First-principles data

r²SCAN+rVV10 predicts that Bi23MoAs8Te24 in P1 has a density ρ of 7.63 g/cm^3, an E_compound − E_competing phases of 99 meV/atom, a cohesive energy of the solid of 2.78 eV atom⁻¹ and a total DOS at the Fermi energy of 0.07 per eV per atom. r²SCAN+rVV10 gives SnIrTe in P21/c a density ρ of 10.82 g/cm^3, an E_compound − E_competing phases of 12 meV/atom and a cohesive energy of the solid of 4.92 eV atom⁻¹. r2SCAN predicts that ThRuGaH2 in P63/mmc has a density ρ of 9.90 g/cm^3, an E_compound − E_competing phases of -19 meV/atom, a cohesive energy of the solid of 4.53 eV atom⁻¹ and a total DOS at the Fermi energy of 0.43 per eV per atom. r²SCAN+U gives Cm2MoO6 in C2/c a density ρ of 9.17 g/cm^3 and an E_compound − E_competing phases of -54 meV/atom.